According to DFT (r2SCAN), orthorhombic intermetallic Th2Au3Zn (Imm2, #44) has a V/N of 22.3 A^3/atom.